Computed values

formula & case & theory & remark & result \\
\hline
polar orthorhombic (Pca21) ZrO2 with Sr on 3.12% of the cation sites, compensating vacancies on 1.56% of the O sites and uncompensated vacancies on 3.12% of the O sites & stress-free, one quasi-random Zr31SrO61 cell & r2SCAN & not checked against measurements & orientationally averaged static dielectric constant, clamped cell 26.7; mean optical dielectric constant 5.38; clamped static relative permittivity along a (long axis) 22.3; low-frequency dielectric constant along [010], clamped cell 27.5; static dielectric tensor component ε$_{33}$ at fixed strain, with 3 along the polar axis c 30.4 \\
tetragonal (P42/nmc) Hf0.5Zr0.5O2 with Sc on 3.12% of the cation sites and F on 1.56% of the anion sites & stress-free, one quasi-random Zr16Hf15ScO63F cell & r2SCAN & the same calculation in r2SCAN+rVV10 missed its lab check; functionals disagree widely & orientationally averaged static dielectric constant, clamped cell 91.0; smallest principal static relative permittivity, strain-clamped 17.7; intermediate principal static dielectric constant at constant strain 105.7; largest principal low-frequency dielectric constant, clamped (fixed strain) 149.4 \\
m-phase Hf$_{0.5}$Zr$_{0.5}$O$_2$ (P21/c) containing scandium at 9.38% and vanadium at 9.38% of all cations & cell and ions relaxed to zero stress, single Hf$_{13}$Zr$_{13}$Sc$_3$V$_3$O$_{64}$ SQS cell & r2SCAN & - & orientationally averaged static dielectric constant, clamped cell 22.2; smallest principal static relative permittivity, strain-clamped 16.9; intermediate principal static dielectric constant at constant strain 23.5; largest principal low-frequency dielectric constant, clamped (fixed strain) 26.4 \\
Sc/Nb-substituted SrZrO$_3$ in the perovskite structure (1 Zr-site Sc and 1 Zr-site Nb per 8 f.u.) & lowest-energy arrangement found, stress-free, space group P$\bar{1}$, pseudocubic axes with a ≤ b ≤ c, single domain at 0 K, clamped strain & PBEsol & the same calculation in r2SCAN+rVV10 missed its lab check; its force constants are noisier than usual & mean static dielectric constant ε$_0$ 43.5; a-axis static dielectric constant 40.1; static relative permittivity along the b axis 44.7; static relative permittivity along the c axis 45.7 \\
monoclinic (P21/c) Hf0.5Zr0.5O2 with Al on 6.25% of the cation sites and H on 3.12% of the anion sites & stress-free, one quasi-random Hf15Zr15Al2O62H2 cell & r2SCAN & - & orientationally averaged static dielectric constant, clamped cell 18.3; smallest principal static relative permittivity, strain-clamped 15.4; intermediate principal static dielectric constant at constant strain 18.8; largest principal low-frequency dielectric constant, clamped (fixed strain) 20.8 \\
tetragonal Al:ZrO$_2$ (space group P42/nmc) with 12.5% Al on the cation sublattice, 3.12% compensating vacancies on the O sublattice and sequential dopant filling of adjacent cation layers perpendicular to the polar phase's c axis & no applied stress or strain, modeled with a Zr$_{28}$Al$_4$O$_{62}$ cell & r2SCAN & the same calculation in r2SCAN+rVV10 missed its lab check; the tetragonal cell is distorted, and is tetragonal only on average; the cell is held, and may deform if free; functionals disagree widely & orientationally averaged static dielectric constant, clamped cell 33.2; smallest principal static relative permittivity, strain-clamped 18.4; intermediate principal static dielectric constant at constant strain 32.9; largest principal low-frequency dielectric constant, clamped (fixed strain) 48.4 \\
polar orthorhombic (Pca21) HfO$_2$ with La on 6.25% of the cation sites and W on 3.12% of the cation sites & cell and ions relaxed to zero stress, single Hf$_{29}$La$_2$WO$_{64}$ SQS cell & PBEsol & - & orientationally averaged static dielectric constant, clamped cell 24.6; clamped static relative permittivity along a (long axis) 21.5; low-frequency dielectric constant along [010], clamped cell 27.6; static dielectric tensor component ε$_{33}$ at fixed strain, with 3 along the polar axis c 24.6 \\
cell of 16 MgO formula units in the NaCl structure with 2 Cd substituting for Mg & one quasi-random cell, stress-free, space group Fmmm, pseudocubic axes a ≤ b ≤ c, single domain at 0 K and fixed strain & r2SCAN+rVV10 with PBEsol's Born charges and ε∞ & this method missed its lab check; r2SCAN+rVV10 misses the rise in permittivity seen in real (Be,Mg)O films & mean static dielectric constant ε$_0$ 11.7; a-axis static dielectric constant 11.6; static relative permittivity along the b axis 11.6; static relative permittivity along the c axis 11.8 \\
tin-doped ZrO$_2$, monoclinic P21/c polymorph, 6.25% cation-site doping & ε$_{xx}$ = ε$_{yy}$ = 0% referred to the polar phase's (001) plane, this phase's own lowest-energy orientation, one SQS realization, Zr$_{30}$Sn$_2$O$_{64}$ & LDA & not checked against measurements & orientationally averaged static dielectric constant, clamped cell 19.3; clamped static out-of-plane κ for the long axis along the film normal and the 2-fold axis in the film plane 16.0; mean optical dielectric constant 5.30; smallest principal static relative permittivity, strain-clamped 15.8; intermediate principal static dielectric constant at constant strain 20.4; largest principal low-frequency dielectric constant, clamped (fixed strain) 21.6 \\
rutile TiO$_2$ with 2 Ti replaced by La and 2 interstitial lithium in a supercell of 8 formula units & energetically most favorable arrangement found, no external stress, P1 space group, axes of the rutile parent cell with a ≤ b, single-domain fixed-cell response at 0 K & r2SCAN+rVV10 with PBEsol's Born charges and ε∞ & this method missed its lab check; the rutile cell is partly reconstructed; another form of the cell is lower in this method; undoped rutile TiO2 comes out much too soft & mean static dielectric constant ε$_0$ 21.4; a-axis static dielectric constant 23.2; static relative permittivity along the b axis 21.6; static relative permittivity along the c axis 19.5 \\
tetragonal (P42/nmc) ZrO2 with Nd on 6.25% of the cation sites and compensating vacancies on 1.56% of the O sites & clamped to the polar phase's (001) plane at 0% biaxial strain, in its own lowest orientation, one quasi-random Zr30Nd2O63 cell & PBEsol & the same calculation in r2SCAN+rVV10 missed its lab check & orientationally averaged static dielectric constant, clamped cell 45.6; static ε$_{zz}$ at fixed strain, z along the film normal and the fourfold axis normal to z 54.7; smallest principal static relative permittivity, strain-clamped 22.3; intermediate principal static dielectric constant at constant strain 50.1; largest principal low-frequency dielectric constant, clamped (fixed strain) 64.5 \\
charge-compensated K-doped tetragonal Hf$_{0.5}$Zr$_{0.5}$O$_2$ (P42/nmc) with K on 6.25% of cation sites and vacancies on 4.69% of O sites & cell and ions relaxed to zero stress, single Hf$_{15}$Zr$_{15}$K$_2$O$_{61}$ SQS cell & HSE06 & the same calculation in r2SCAN+rVV10 missed its lab check; the tetragonal cell is distorted, and is tetragonal only on average & orientationally averaged static dielectric constant, clamped cell 30.0; smallest principal static relative permittivity, strain-clamped 23.7; intermediate principal static dielectric constant at constant strain 27.4; largest principal low-frequency dielectric constant, clamped (fixed strain) 38.8 \\